formula  system  functional  remark  mean initial-state Se 3d binding-energy shift (relative to the mean line inside the monolayer WSe2) [eV]  lowest initial-state Se 3d binding-energy shift (relative to the mean line inside the monolayer WSe2) [eV]  highest initial-state Se 3d binding-energy shift (relative to the mean line inside the monolayer WSe2) [eV]
amorphous HfO2 on monolayer WSe2  model's 30 Se atoms bonded to three W in the monolayer WSe2 in a stack  PBEsol on HSE06+D3(BJ) geometries  atoms' shifts narrowly missed their lab check; one small model of the interface  0.00  -0.12  0.29